First-principles data

PBEsol+DMFT gives FeNi8Ag2 [C2/m] a largest lasting magnetic moment of any d shell in the paramagnetic regime of 2.525 μ_B and a largest instantaneous d-shell moment m_inst of 2.753 μ_B.
PBEsol+DMFT gives BaRuGa6 [No. 123] a largest lasting magnetic moment of any d shell in the paramagnetic regime of 0.162 μ_B, a largest instantaneous d-shell moment m_inst of 1.446 μ_B and a ratio of the quasiparticle effective mass to the band mass of 1.084.
PBEsol+DMFT predicts that Mg6Rh2Pt [P-3m1] (+1% biaxial strain in the (0001) plane) has a largest lasting magnetic moment of any d shell in the paramagnetic regime of 0.026 μ_B, a largest instantaneous d-shell moment m_inst of 0.944 μ_B and a ratio of the quasiparticle effective mass to the band mass of 1.037.
PBEsol+DMFT gives NbMoAl6 [No. 123] a largest lasting magnetic moment of any d shell in the paramagnetic regime of 0.465 μ_B, a largest instantaneous d-shell moment m_inst of 1.756 μ_B and a ratio of the quasiparticle effective mass to the band mass of 1.380.
PBEsol+DMFT predicts that LuFeSi [I4/mmm] has a largest lasting magnetic moment of any d shell in the paramagnetic regime of 0.311 μ_B, a largest instantaneous d-shell moment m_inst of 1.711 μ_B and a ratio of the quasiparticle effective mass to the band mass of 1.371.
PBEsol+DMFT gives TiMoPt4Ag2 [No. 115] a largest lasting magnetic moment of any d shell in the paramagnetic regime of 2.367 μ_B and a largest instantaneous d-shell moment m_inst of 2.848 μ_B.
PBEsol+DMFT predicts that MoAu8 [No. 139] has a largest lasting magnetic moment of any d shell in the paramagnetic regime of 1.843 μ_B and a largest instantaneous d-shell moment m_inst of 2.552 μ_B.
PBEsol+DMFT predicts that Co2AlCu [No. 99] has a largest lasting magnetic moment of any d shell in the paramagnetic regime of 1.072 μ_B, a largest instantaneous d-shell moment m_inst of 1.671 μ_B and a ratio of the quasiparticle effective mass to the band mass of 2.565.
PBEsol+DMFT gives LaNiO3 [No. 74] a largest lasting magnetic moment of any d shell in the paramagnetic regime of 0.535 μ_B, a largest instantaneous d-shell moment m_inst of 1.342 μ_B and a ratio of the quasiparticle effective mass to the band mass of 2.605.
PBEsol+DMFT predicts that NbSeS [No. 164] (P-3m1 order with 25% unlike pairs) has a largest lasting magnetic moment of any d shell in the paramagnetic regime of 0.166 μ_B, a largest instantaneous d-shell moment m_inst of 1.692 μ_B and a ratio of the quasiparticle effective mass to the band mass of 1.126.
PBEsol+DMFT gives CoAl2 [No. 139] a largest lasting magnetic moment of any d shell in the paramagnetic regime of 0.252 μ_B, a largest instantaneous d-shell moment m_inst of 1.331 μ_B and a ratio of the quasiparticle effective mass to the band mass of 1.481.
PBEsol+DMFT gives Mn2Fe3Pd2 [No. 107] (on the lattice of Mn2Fe3Ni2) a largest lasting magnetic moment of any d shell in the paramagnetic regime of 1.333 μ_B, a largest instantaneous d-shell moment m_inst of 2.219 μ_B and a ratio of the quasiparticle effective mass to the band mass of 2.057.
PBEsol+DMFT gives Fe6AlGe2 [No. 189] a largest lasting magnetic moment of any d shell in the paramagnetic regime of 1.369 μ_B, a largest instantaneous d-shell moment m_inst of 2.137 μ_B and a ratio of the quasiparticle effective mass to the band mass of 2.832.
PBEsol+DMFT predicts that ordered Ta0.5Nb0.5MnNi2 [No. 123] (+0.5% uniaxial strain along [001]) has a largest lasting magnetic moment of any d shell in the paramagnetic regime of 2.129 μ_B and a largest instantaneous d-shell moment m_inst of 2.752 μ_B.
PBEsol+DMFT gives Co6Ru [C2/m] a largest lasting magnetic moment of any d shell in the paramagnetic regime of 0.826 μ_B, a largest instantaneous d-shell moment m_inst of 1.649 μ_B and a ratio of the quasiparticle effective mass to the band mass of 2.169.
PBEsol+DMFT predicts that Hf2TiSiC4 [No. 156] (P3m1 order with 20% unlike pairs) has a largest lasting magnetic moment of any d shell in the paramagnetic regime of 0.000 μ_B and a largest instantaneous d-shell moment m_inst of 1.462 μ_B.
PBEsol+DMFT predicts that SrTiIrAl [F-43m] has a largest lasting magnetic moment of any d shell in the paramagnetic regime of 0.041 μ_B and a largest instantaneous d-shell moment m_inst of 1.684 μ_B.
PBEsol+DMFT gives TiAgGa [P63/mmc] (+1.5% biaxial strain in the (0001) plane, other dimensions held) a largest lasting magnetic moment of any d shell in the paramagnetic regime of 0.432 μ_B, a largest instantaneous d-shell moment m_inst of 1.721 μ_B and a ratio of the quasiparticle effective mass to the band mass of 1.355.
PBEsol+DMFT predicts that CoAu2CuIn2 [P3m1] has a largest lasting magnetic moment of any d shell in the paramagnetic regime of 0.631 μ_B, a largest instantaneous d-shell moment m_inst of 1.480 μ_B and a ratio of the quasiparticle effective mass to the band mass of 1.727.
PBEsol+DMFT gives FePt3 [No. 139] (+1.5% biaxial strain in the (001) plane) a largest lasting magnetic moment of any d shell in the paramagnetic regime of 2.770 μ_B and a largest instantaneous d-shell moment m_inst of 2.943 μ_B.
PBEsol+DMFT predicts that TiMnFe4 [No. 216] has a largest lasting magnetic moment of any d shell in the paramagnetic regime of 3.562 μ_B and a largest instantaneous d-shell moment m_inst of 3.721 μ_B.
PBEsol+DMFT predicts that Ru7Ir [P4/mmm] has a largest lasting magnetic moment of any d shell in the paramagnetic regime of 0.537 μ_B, a largest instantaneous d-shell moment m_inst of 1.651 μ_B and a ratio of the quasiparticle effective mass to the band mass of 1.727.
PBEsol+DMFT gives ordered TiCo2Ga0.5Al0.5 [No. 123] (P4/mmm order with 33% unlike pairs) a largest lasting magnetic moment of any d shell in the paramagnetic regime of 0.244 μ_B, a largest instantaneous d-shell moment m_inst of 1.593 μ_B and a ratio of the quasiparticle effective mass to the band mass of 1.466.
PBEsol+DMFT predicts that V4CrCN4 [No. 107] has a largest lasting magnetic moment of any d shell in the paramagnetic regime of 1.735 μ_B and a largest instantaneous d-shell moment m_inst of 2.399 μ_B.